[rev-vdW-DF2] single substitutional P impurity in the surface plane of Cu(110) (remark: this method missed its lab check on pure metals): ΔE_sub (P from PH3(g) − 3/2 H2(g), Cu to Cu(s)) = -1.19 eV, energy of segregation from the corresponding site 3.7 Å deep to this site (negative if favorable) = -1.07 eV
[r2SCAN meta-GGA] W_Hf substitutional defect in amorphous Hf41Si11N48, averaged over sites (remark: not checked against measurements; a learned potential made the glass): substitution energy with bulk W and bulk Hf as reference states = 3.38 eV
[r²SCAN+rVV10 on rescaled rev-vdW-DF2 geometries] one chlorine atom incorporated on the iridium sublattice of IrSi at 3.5 Å below the silicon-terminated (011) face, b < a < c setting, Cl relaxes off-site (remark: the same calculation in rev-vdW-DF2 missed its lab check on pure metals; a whole plane shifted sideways, so it may depend on the slab's size): formation energy of substitutional Cl on the Ir site relative to HCl(g) − 1/2 H2(g) and Ir(s) = 3.92 eV
[rev-vdW-DF2] one Rh-for-Si substitution 4.5 Å deep in CoSi2(111) with Si termination (remark: this method missed its lab check on pure metals; the thin clean slab is slightly more stable with its upper planes slid): substitutional energy of Rh at the Si site (μ_Rh and μ_Si from the pure solids) = 0.25 eV, energy of segregation from the corresponding site 6.1 Å deep to this site (negative if favorable) = -0.02 eV
[rev-vdW-DF2] In-doped stepped Ir(211) (one dopant atom on the Ir site 4.6 Å below the surface) (remark: this method missed its lab check on pure metals): ΔE_sub (In from InH3(g) − 3/2 H2(g), Ir to Ir(s)) = -1.27 eV
[RPBE on rescaled rev-vdW-DF2 geometries] Ag in place of one Rh atom 0.5 Å below the Si-terminated MnP-type RhSi(011) surface, axes b < a < c (remark: the same calculation in rev-vdW-DF2 missed its lab check on pure metals): substitutional energy of Ag at the Rh site (μ_Ag and μ_Rh from the pure solids) = 1.69 eV, energy of segregation from the corresponding site 3.3 Å deep to this site (negative if favorable) = -0.44 eV
[BEEF-vdW on rescaled rev-vdW-DF2 geometries] Ta in place of one Mo atom 0.6 Å below the Si-terminated Mo3Si(110) surface (remark: the same calculation in rev-vdW-DF2 missed its lab check on pure metals): substitutional energy of Ta at the Mo site (μ_Ta and μ_Mo from the pure solids) = -0.43 eV, energy of segregation from the corresponding site 4.1 Å deep to this site (negative if favorable) = -0.28 eV
[rev-vdW-DF2] N substituting for one Sc atom at a depth of 2.6 Å in Al/Sc-terminated Al3Sc(111), optimized geometry has N off its nominal site (remark: this method missed its lab check on pure metals): ΔE_sub (N from NH3(g) − 3/2 H2(g), Sc to Sc(s)) = 2.01 eV, energy of segregation from the corresponding site 4.9 Å deep to this site (negative if favorable) = -0.22 eV
[r²SCAN+rVV10 on rescaled rev-vdW-DF2 geometries] substitutional S at the Al site 2.7 Å below the Al-terminated γ-TiAl(110) surface, orientation given in four-atom-cell notation (remark: the same calculation in rev-vdW-DF2 missed its lab check on pure metals; the slab may have a lower magnetic state): E_sub (S from H2S(g) − H2(g), Al to Al(s)) = 0.54 eV, energy of segregation from the corresponding site 5.5 Å deep to this site (negative if favorable) = 0.16 eV
[r²SCAN+rVV10 on rescaled rev-vdW-DF2 geometries] Al in place of one Ti atom 4.6 Å below the Si/Ti-terminated C54-TiSi2(131) surface, axes a < b < c (remark: the same calculation in rev-vdW-DF2 missed its lab check on pure metals): substitutional energy of Al at the Ti site (μ_Al and μ_Ti from the pure solids) = 2.84 eV
[rev-vdW-DF2] Zn in place of one Mo atom 1.1 Å below the Si-terminated tetragonal MoSi2(112) surface, Zn relaxes off the site (remark: this method missed its lab check on pure metals; metastable, as a structure with a displaced host atom lies lower): substitutional energy of Zn at the Mo site (μ_Zn and μ_Mo from the pure solids) = 2.66 eV, energy of segregation from the corresponding site 5.0 Å deep to this site (negative if favorable) = -0.66 eV
[rev-vdW-DF2] substitutional Br at a site 2.5 Å below the Mo(111) surface (remark: this method missed its lab check on pure metals): formation energy of substitutional Br on the Mo site relative to HBr(g) − 1/2 H2(g) and Mo(s) = 4.00 eV, energy of segregation from the corresponding site 5.2 Å deep to this site (negative if favorable) = 0.27 eV
[rev-vdW-DF2] Ta in place of one Rh atom 2.3 Å below the Al/Rh-terminated RhAl(110) surface (remark: this method missed its lab check on pure metals): substitutional energy of Ta at the Rh site (μ_Ta and μ_Rh from the pure solids) = 2.56 eV, energy of segregation from the corresponding site 4.3 Å deep to this site (negative if favorable) = -1.00 eV
[rev-vdW-DF2] substitutional Pt at a lattice site 4.0 Å below the ferromagnetic Co(0001) surface (remark: this method missed its lab check on pure metals): Pt-on-Co substitutional formation energy E_form with chemical potentials from the elemental solids (Co ferromagnetic) = -0.08 eV
[rev-vdW-DF2] Pt substituting for one Co atom at a depth of 4.1 Å in Al/Co-terminated CoAl(110) (remark: this method missed its lab check on pure metals): Pt-on-Co substitutional formation energy E_form with chemical potentials from the elemental solids (Co ferromagnetic) = -0.55 eV
[RPBE on rescaled rev-vdW-DF2 geometries] substitutional I atom in the topmost atomic layer of the stepped Rh(211) surface, optimized geometry has I off its nominal site (remark: the same calculation in rev-vdW-DF2 missed its lab check on pure metals): formation energy of substitutional I on the Rh site relative to HI(g) − 1/2 H2(g) and Rh(s) = -1.47 eV, energy of segregation from the corresponding site 4.5 Å deep to this site (negative if favorable) = -4.39 eV
[rev-vdW-DF2] substitutional N at the Si site 3.4 Å below the Si/Ti-terminated TiSi(210) surface, axes b < c < a, N relaxes off the site (remark: this method missed its lab check on pure metals): ΔE_sub (N from NH3(g) − 3/2 H2(g), Si to Si(s)) = 0.85 eV, energy of segregation from the corresponding site 5.0 Å deep to this site (negative if favorable) = -0.36 eV
[BEEF-vdW on rescaled rev-vdW-DF2 geometries] Ga in place of one Ru atom 4.2 Å below the Ru(0001) surface (remark: the same calculation in rev-vdW-DF2 missed its lab check on pure metals): ΔE_sub (Ga from GaH3(g) − 3/2 H2(g), Ru to Ru(s)) = -1.42 eV
[BEEF-vdW on rescaled rev-vdW-DF2 geometries] Al in place of one Si atom in the top plane of the Si-terminated PtSi(011) surface, axes b < a < c (remark: the same calculation in rev-vdW-DF2 missed its lab check on pure metals): substitutional energy of Al at the Si site (μ_Al and μ_Si from the pure solids) = -0.45 eV, energy of segregation from the corresponding site 5.1 Å deep to this site (negative if favorable) = 0.37 eV
[r²SCAN+rVV10 on rescaled rev-vdW-DF2 geometries] substitutional W at a site 4.5 Å below the Ti(0001) surface (remark: the same calculation in rev-vdW-DF2 missed its lab check on pure metals; magnetic, but relaxed without spin): substitutional energy of W at the Ti site (μ_W and μ_Ti from the pure solids) = 0.77 eV
[RPBE on rescaled rev-vdW-DF2 geometries] one aluminum atom incorporated on the zirconium sublattice of ZrSi2 at 1.1 Å below the silicon-terminated (021) face, axes c < a < b (remark: the same calculation in rev-vdW-DF2 missed its lab check on pure metals): substitutional energy of Al at the Zr site (μ_Al and μ_Zr from the pure solids) = 2.64 eV
[rev-vdW-DF2] single substitutional Ag impurity in the surface plane of Ta(110) (remark: this method missed its lab check on pure metals): substitutional energy of Ag at the Ta site (μ_Ag and μ_Ta from the pure solids) = -0.05 eV, energy of segregation from the corresponding site 4.6 Å deep to this site (negative if favorable) = -0.70 eV
[BEEF-vdW on rescaled rev-vdW-DF2 geometries] Ru substituting for one Ti atom at a depth of 1.1 Å in Si/Ti-terminated Ti5Si3(0001) (remark: the same calculation in rev-vdW-DF2 missed its lab check on pure metals): substitutional energy of Ru at the Ti site (μ_Ru and μ_Ti from the pure solids) = -0.23 eV, energy of segregation from the corresponding site 3.8 Å deep to this site (negative if favorable) = -0.06 eV
[rev-vdW-DF2] Ni in place of one W atom 3.1 Å below the Si-terminated tetragonal WSi2(112) surface (remark: this method missed its lab check on pure metals): E_sub (Ni replacing W, vs. solid W and FM solid Ni) = 0.80 eV, energy of segregation from the corresponding site 5.1 Å deep to this site (negative if favorable) = -0.53 eV
[r²SCAN+rVV10 on rescaled rev-vdW-DF2 geometries] Sb in place of one W atom 2.2 Å below the W(110) surface (remark: the same calculation in rev-vdW-DF2 missed its lab check on pure metals): ΔE_sub (Sb from SbH3(g) − 3/2 H2(g), W to W(s)) = 0.97 eV, energy of segregation from the corresponding site 4.4 Å deep to this site (negative if favorable) = 0.20 eV
[BEEF-vdW on rescaled rev-vdW-DF2 geometries] substitutional Hf at the Al site 4.4 Å below the Al/Ir-terminated IrAl(110) surface (remark: the same calculation in rev-vdW-DF2 missed its lab check on pure metals): substitutional energy of Hf at the Al site (μ_Hf and μ_Al from the pure solids) = 0.32 eV
[rev-vdW-DF2] Si-terminated TaSi2(10-12) with one Si atom in the surface plane replaced by I, optimized geometry has I off its nominal site (remark: this method missed its lab check on pure metals): formation energy of substitutional I on the Si site relative to HI(g) − 1/2 H2(g) and Si(s) = -1.12 eV, energy of segregation from the corresponding site 4.2 Å deep to this site (negative if favorable) = -4.65 eV
[rev-vdW-DF2] As in place of one Si atom in the top plane of the Si-terminated NbSi2(10-12) surface (remark: this method missed its lab check on pure metals): ΔE_sub (As from AsH3(g) − 3/2 H2(g), Si to Si(s)) = -1.65 eV, energy of segregation from the corresponding site 4.1 Å deep to this site (negative if favorable) = -1.08 eV
[PBEsol on r²SCAN geometries] Ir on Ni's site in amorphous Ni50Ta50, mean over sites (remark: not checked against measurements; a learned potential made the glass; only 2 sites gave a value): substitution energy with bulk Ir and bulk Ni as reference states = -0.43 eV
[RPBE on r²SCAN geometries] Rh_W substitutional defect in amorphous Ni55W45, averaged over sites (remark: not checked against measurements; a learned potential made the glass; only 1 site gave a value): substitution energy with bulk Rh and bulk W as reference states = -0.07 eV
[BEEF-vdW on rescaled rev-vdW-DF2 geometries] Hf in place of one Pd atom in the top plane of the Pd(100) surface (remark: the same calculation in rev-vdW-DF2 missed its lab check on pure metals): substitutional energy of Hf at the Pd site (μ_Hf and μ_Pd from the pure solids) = -3.09 eV, energy of segregation from the corresponding site 3.9 Å deep to this site (negative if favorable) = 0.96 eV
[BEEF-vdW on rescaled rev-vdW-DF2 geometries] As substituting for one Si atom at a depth of 2.5 Å in Ni/Si-terminated NiSi(111), b < a < c setting (remark: the same calculation in rev-vdW-DF2 missed its lab check on pure metals): ΔE_sub (As from AsH3(g) − 3/2 H2(g), Si to Si(s)) = -0.01 eV, energy of segregation from the corresponding site 4.9 Å deep to this site (negative if favorable) = 0.01 eV